DFT results

Within DFT-LDA, rutile O2W in P4_2/mnm is found to have a lowest ω_opt(Γ) (< 0 if imaginary) of 130.1 cm-1.

Within DFT (PBEsol), GaAlN2 in R3m is found to have a lowest ω_opt(Γ) (< 0 if imaginary) of 176.0 cm-1.

Within DFT (PBEsol), BiLi3 in P6_3/mmc is found to have a lowest ω_opt(Γ) (< 0 if imaginary) of 38.08 cm-1.

CdHgSSe in P3m1 was studied in DFT (PBE), where its lowest ω_opt(Γ) (< 0 if imaginary) equals 22.16 cm-1.

BP2Sb in P3m1 was studied in DFT (PBE), where its lowest ω_opt(Γ) (< 0 if imaginary) equals 72.44 cm-1.

CLi in Immm (biaxial ε_∥ = +1.5%, (001) plane) was studied in PBE+D3(BJ), where its lowest ω_opt(Γ) (< 0 if imaginary) equals 301.1 cm-1.

Within PET-OMat-S (machine-learned potential), cubic PbZrO3 in Pm-3m (at 2 GPa) is found to have a lowest ω_opt(Γ) (< 0 if imaginary) of -128.1 cm-1.

Within revPBE+D3(BJ), Ag2Ba2CS in P-6m2 is found to have a lowest ω_opt(Γ) (< 0 if imaginary) of 62.85 cm-1.

Within DFT-LDA, Al2GaP3 in P3m1 is found to have a lowest ω_opt(Γ) (< 0 if imaginary) of 81.25 cm-1 and a one-third of the trace of the high-frequency dielectric tensor of 9.074.

LuScZr2O7 in Imma was studied in DFT (PBEsol), where its lowest ω_opt(Γ) (< 0 if imaginary) equals -166.5 cm-1.

CoLi2MnP2 in P-4m2 was studied in r2SCAN+rVV10, where its lowest ω_opt(Γ) (< 0 if imaginary) equals 243.2 cm-1.

Within DFT (PBEsol), a 2D form of GeSe4Sn (strained +1.2% along both in-plane axes) is found to have a lowest ω_opt(Γ) (< 0 if imaginary) of 64.73 cm-1.